[PBEsol] SrHfO3 (Pnma), (001) surface, 5.7 Å film: IP = 5.32 eV
[rev-vdW-DF2] SeS₃ (Im3̄m) (remark: doubtful: the cell and its end members may not have kept one structure): ΔE_mix vs. Pm3̄m Se and Pm3̄m S = 6.374 meV atom⁻¹
[PBEsol] Li₂CuVS₄ (P4̄2m): conduction-band effective mass = 2.02 m_e
[MACE-MPA-0 (machine-learned potential)] Sr₂N(112̄0) slab (R3̄m), 7.6 Å slab: surface formation energy = 0.52 J m⁻²